DFT results

monoclinic hafnium dioxide [P2_1/c], rhenium incorporated on the hafnium sublattice (ReHf), net spin 3 μB at charge -2 and 2 μB at charge -3, in a metastable form at charge -3 / DD-r2SCAN (remark: one charge is never the lowest (negative U); the spin is unsure) / mass-weighted structural difference ΔQ = (Σ mi ΔR_i²)^½ between charge states -2 and -3: 3.22 amu^½ Å / ΔR_max between charge states -2 and -3: 0.18 angstrom
β-silicon nitride [P6_3/m], germanium incorporated on the nitrogen sublattice (GeN), on the N site with 3 Si neighbours at a mean 1.74 Å, net spin 1 μB at charge 0 and 0 μB at charge -1, in a metastable form at charge 0 / DD-r2SCAN (remark: one charge is never the lowest (negative U); it has rearranged away from the named sites) / mass-weighted structural difference ΔQ = (Σ mi ΔR_i²)^½ between charge states 0 and -1: 6.55 amu^½ Å / ΔR_max between charge states 0 and -1: 0.72 angstrom